* ordered Sc₂AgZn₀.₅Cd₀.₅ [C2/m, #12]: r²SCAN mean distance from Zn to its 14 nearest neighbours 3.164 Å, mean distance from Cd to its 14 nearest neighbours 3.165 Å
* Li₃ZnAg₃ [Amm2, #38]: r²SCAN mean distance from Zn to its 14 nearest neighbours 2.884 Å